Computed values

Task: estimate the r2SCAN with HSE06 band edges result for a Ta interstitial defect (Ta(i)) in beta-N4Si3 (remark: a lower state may be missing; spin-orbit coupling matters here, and is left out; less sure for a partly filled d or f shell; the host's gap may be too narrow).
Answer: (+1/+2) defect level above the top of the valence band 3.13 eV, (+1/+2) defect level below the bottom of the conduction band 2.64 eV, (0/+1) defect level above the top of the valence band 3.70 eV, donor ionization energy (0/+1) 2.07 eV, acceptor ionization energy (−1/0) 5.19 eV and (−1/0) defect level below the bottom of the conduction band 0.58 eV

Q: What does HSE06 hybrid DFT give for a P–F defect pair (P(Si)–F(C)) in 4H-CSi (ground-state structure at each charge state q) (remark: not checked against measurements)?
A: The (0/+1) defect level above the top of the valence band is 2.46 eV, the rate of change with pressure of ET − EV for the (+1/0) level is -1 meV/GPa and the ∂(E_CBM − ε(+1/0))/∂P is 3 meV/GPa.

Task: estimate the r2SCAN with HSE06 band edges result for a Re atom occupying a Hf lattice site (Re(Hf)) in monoclinic HfO2 in #14 (remark: spin-orbit coupling matters here, and is left out; less sure for a partly filled d or f shell; the host's gap may be too narrow).
Answer: acceptor ionization energy (−1/0) 4.48 eV, (−1/0) defect level below the bottom of the conduction band 1.21 eV, (−3/−1) defect level above the top of the valence band 4.86 eV and (−3/−1) defect level below the bottom of the conduction band 0.83 eV

Task: estimate the r2SCAN+rVV10 with HSE06 band edges result for a vanadium atom occupying a Ge lattice site in cristobalite-like GeSe2 in #122 (remark: less sure for a partly filled d or f shell; a charge may not be stable; this method missed its lab check).
Answer: (−3/−1) defect level above the top of the valence band 2.24 eV and (−3/−1) defect level below the bottom of the conduction band 0.13 eV